Calculated properties

Compound	Space group	Case	Method	Lattice constant a [angstrom]	Cell parameter along the b axis [angstrom]	Cell parameter along the c axis [angstrom]
SnGe	C2/m	under +4.5% of biaxial strain in the (010) plane	DFT (PBEsol)	6.405	5.176	6.282